According to r²SCAN+U, LiNi2FeO4 [I-4m2] has a density of 5.69 g/cm³.

Measurements on IrBr3 (C2/m) find a formation enthalpy of -33.1 kcal/mol (298 K). At the r²SCAN+D4 level, IrBr₃ [R3̄, no. 148] shows a formation energy of -0.4 eV per atom.